Calculated properties

LaPd$_2$Pt$_3$ in #191 / r2SCAN meta-GGA / states at the Fermi level per eV per atom of its element (La 5d): 0.20 / states at the Fermi level per eV per atom of its element (La 4f): 0.038 / states at the Fermi level per eV per atom of its element (Pd 4d): 0.62 / states at the Fermi level per eV per atom of its element (Pt 5d): 0.82
Sc$_5$Ag$_4$Si$_6$ in #71 / r2SCAN meta-GGA / formation energy: -0.52 eV/atom
perovskite LaZrO$_2$N / r2SCAN meta-GGA / formation energy: -3.04 eV/atom
Ti$_2$VZnC in #123 / r2SCAN meta-GGA / nearest neighbours (V–C): 1.99 Å / nearest neighbours (Ti–C): 2.08 Å / nearest neighbours (Ti–Zn): 2.88 Å
Sr$_2$FeSbO$_6$ in #225 / r2SCAN+U / largest spin moment within a sphere: 4.00 μB
MoPd$_{12}$Zn$_3$ in #123 / r2SCAN meta-GGA / electrons per atom (filled shells, Mo 4d): 5.0 / band centre from the Fermi level (filled shells, Mo 4d): -3.16 eV / electrons per atom (filled shells, Pd 4d): 9.3 / band centre from the Fermi level (filled shells, Pd 4d): -2.80 eV / electrons per atom (filled shells, Zn 3d): 10 / band centre from the Fermi level (filled shells, Zn 3d): -6.92 eV
HfIrIn in #189 / r2SCAN meta-GGA / mean Bader charge (Hf): 1.69 e / mean Bader charge (Ir): -1.85 e / mean Bader charge (In): 0.16 e
Nb$_4$W$_3$Cr in #123 / r2SCAN meta-GGA / states at the Fermi level per eV per atom of its element (Nb 4d): 0.49 / states at the Fermi level per eV per atom of its element (W 5d): 0.58 / states at the Fermi level per eV per atom of its element (Cr 3d): 1.14
Cm$_2$Rh$_3$Cu in #166 / r2SCAN meta-GGA / mean Bader basin volume (Cm): 18.7 Å³ / mean Bader basin volume (Rh): 18.2 Å³ / mean Bader basin volume (Cu): 13.1 Å³
Ti$_2$Pd$_9$Cu in #123 / r2SCAN meta-GGA / electrons per atom (filled shells, Ti 3d): 2.6 / band centre from the Fermi level (filled shells, Ti 3d): -2.59 eV / electrons per atom (filled shells, Pd 4d): 9.3 / band centre from the Fermi level (filled shells, Pd 4d): -2.97 eV / electrons per atom (filled shells, Cu 3d): 9.8 / band centre from the Fermi level (filled shells, Cu 3d): -2.03 eV
Ir2In2Ga in Immm / r2SCAN meta-GGA / permittivity at 633 nm (ε1): -3.6 / permittivity at 633 nm (ε2): 8.6
SrMoMnP$_2$ in #119 / r2SCAN meta-GGA / mean Bader charge (Sr): 1.44 e / mean Bader charge (Mo): 0.57 e / mean Bader charge (Mn): 0.65 e / mean Bader charge (P): -1.33 e